Computed values

When a neutral vacant Se site in In$_{2}$BiSe (space group P-3m1, no. 164) (Se-rich conditions) is calculated with r2SCAN+rVV10, the energy of formation is 1.50 eV.

We ran r2SCAN meta-GGA on Sn$_{2}$O$_{3}$ (tin sesquioxide) (space group R-3, no. 148) and found that its ε$_{elec}$ from r2SCAN is 4.43.

When Cu2Al2Te3Se (space group C2) is calculated with HSE06 hybrid DFT, the computed E$_{gap}$ is 2.04 eV.

When La$_{2}$GdO$_{3}$ (space group P-3m1, no. 164) is calculated with r2SCAN meta-GGA, the maximum magnetic moment on an individual atom is 6.89 μB, the saturation magnetisation μ_0M_s is 0.00 T, the magnitude of the spin polarisation of the Fermi-level density of states is 0.00 % and the energy by which FM order is favored over the best competing order is -12 meV per magnetic atom.

When Co$_{2}$Pd$_{3}$ (space group R-3m, no. 166) is calculated with r2SCAN meta-GGA, the magnetic moment is 0.96 μB per atom.

We ran r2SCAN meta-GGA on La$_{16}$RuPd$_{31}$B$_{32}$C$_{16}$ (space group I-42m, no. 121) and found that its magnetic moment is 0.00 μB per atom.

We ran r2SCAN+rVV10 on the In$_{6}$SnBr$_{8}$(3-1-21) surface (space group R-3, no. 148) and found that its surface energy is 0.20 J/m2.

When Sr$_{7}$Ti$_{6}$Ir$_{2}$NbO$_{24}$ (space group P1, no. 1) is calculated with r2SCAN meta-GGA, the formation enthalpy is -3.00 eV atom⁻¹.